Calculated properties

Si1 Te2 Y3 in Immm, #71
functional: r2SCAN+rVV10
(ρλ)_max (worst transport axis): 28.3 ×10⁻¹⁶ Ω m²

Co1 Rh1 Sc1 Ti1 in P4mm, #99
functional: DFT-r2SCAN
(ρλ)_max (worst transport axis): 19.1 ×10⁻¹⁶ Ω m²
degree of spin polarization of the current: 76 %

As3 Ba2 Pd1 Pt4 in P-4m2, #115
functional: DFT-r2SCAN
(ρλ)_max (worst transport axis): 30.9 ×10⁻¹⁶ Ω m²

Sr2CaAu in Pnma
functional: DFT-r2SCAN
(ρλ)_max (worst transport axis): 51.4 ×10⁻¹⁶ Ω m²

Ga4 Rh2 Ru1 in I4/mmm, #139
functional: DFT-r2SCAN
(ρλ)_max (worst transport axis): 17.9 ×10⁻¹⁶ Ω m²

C2 W1 Y1 in Pnma, #62
functional: DFT-r2SCAN
(ρλ)_max (worst transport axis): 34.1 ×10⁻¹⁶ Ω m²

Ag1 Ca1 La2 in Immm, #71
functional: DFT-r2SCAN
(ρλ)_max (worst transport axis): 21.7 ×10⁻¹⁶ Ω m²

Ca1 Ni2 Si2 in P4/nmm, #129
functional: DFT-r2SCAN
(ρλ)_max (worst transport axis): 25.8 ×10⁻¹⁶ Ω m²